Calculated properties

With DFT-PBEsol, we obtain for randomly placed S atoms on Mo sites in Mo (Im-3m) (6.0 per 100 lattice sites) a typical nearest-neighbor distance d(S–S) of 3.39 angstrom, a typical nearest-neighbor distance from S to Mo of 2.46 angstrom and a typical nearest-neighbor distance d(Mo–Mo) of 2.67 angstrom.